DFT results

- AcZn2PN4 (I-42m, No. 121): r²SCAN average volume of zinc atoms by Bader partitioning 10.9 Å^3, average volume of actinium atoms by Bader partitioning 20.0 Å^3, average volume of phosphorus atoms by Bader partitioning 3.7 Å^3, average volume of nitrogen atoms by Bader partitioning 13.6 Å^3
- Au6ZnSb (P4/mmm, No. 123): r²SCAN worst-axis ρ0λ 14.4 ×10⁻¹⁶ Ω m²
- La2RhGa8 (P4/mmm, No. 123): r²SCAN imaginary dielectric function ε2 (interband only) at 3 eV 10, imaginary dielectric function ε2 (interband only) at 5 eV 8.2
- Mg6Ga12Sn (R-3, No. 148): r²SCAN average Bader charge of Mg 1.52 e, average Bader charge of Ga -0.72 e, average Bader charge of Sn -0.45 e